First-principles data

Ca2PtIn8 [P4/mmm] was studied in r²SCAN, where its shear modulus equals 27.2 GPa, its Young's modulus equals 69.9 GPa, its Poisson ratio equals 0.29, its density equals 7.39 g/cm³, its hydrostatic bulk modulus equals 54.3 GPa and its universal anisotropy index equals 0.08.